Relaxed structures from a DFT study of the gas-phase protolysis WF6 + CH3C(O)OH → W(CH3C(O)O)F5 + HF

They can include metastable forms and fragments. Learned potentials proposed many of the starting structures.

A free molecule (2 C, 5 F, 3 H, 2 O and 1 W atoms, singlet), relaxed in ωB97X-D3(BJ):
13
pbc="F F F"
W 0.542 -0.952 1.235
C -1.05 1.03 -1.405
H -1.316 1.702 -2.229
H -1.401 0.008 -1.613
H -1.528 1.362 -0.471
C 0.44 1.022 -1.226
O 1.265 1.629 -1.825
O 0.831 0.159 -0.197
F 0.097 -2.044 2.653
F -0.751 0.223 1.856
F -0.745 -1.862 0.259
F 1.812 -2.162 0.684
F 1.804 -0.116 2.28
